Calculated properties

Formula & Case & Theory & Remark & Stable charge state at the VBM of GaAs [e] & Lowest-energy charge state with the Fermi level at the GaAs CBM [e] \\
\hline
O vacancy–F complex in the interface region of Al2O3 on the Ga-terminated (001) surface of GaAs & 0.1 Å into the amorphous Al2O3 from interface 1, the upper cation-terminated (001) face of GaAs against Al2O3 & DFT-HSE06 & one site in one model; shallow levels aren't counted & 1 & -1 \\